Calculated properties

## Ti6/Pt(111)
r2SCAN+rVV10 results
remark: this method missed its lab check; reactions weren't searched for, so a lower one may exist
energy of a form that breaks surface bonds, relative to the lowest intact form: -7.15 eV

## a 2-atom Mn cluster on θ-TaN(0001), with a full layer of NH in the places of the next N
GGA-PBEsol results
remark: an idealized termination; the same calculation in r2SCAN+rVV10 missed its lab check; reactions weren't searched for, so a lower one may exist
energy of a form that breaks surface bonds, relative to the lowest intact form: -1.23 eV

## 5-atom Sn cluster on bare C54-TiSi<sub>2</sub>(001)
r2SCAN+rVV10 results
remark: the thin slab distorts; the surface is metastable, as it has a lower form; this method missed its lab check; reactions weren't searched for, so a lower one may exist
energy of a form that breaks surface bonds, relative to the lowest intact form: -0.17 eV

## Re_3 cluster supported on a MoS<sub>2</sub> monolayer
r2SCAN+rVV10 results
remark: this method missed its lab check; reactions weren't searched for, so a lower one may exist
energy of a form that breaks surface bonds, relative to the lowest intact form: -1.51 eV